Computed values

With HSE06, we obtain for V_O in amorphous In-Hf-Zn-O (In:Hf:Zn = 3:1:2 at. ratio) (mean value over the sites) (remark: a learned potential made the glass; probably too shallow; leaves out levels buried in the valence band, so may be too shallow; some of its traps are shallow in r2SCAN, and may ionise in a larger cell) a filled Kohn-Sham defect level relative to the conduction band minimum (charge 0) of -1.36 eV.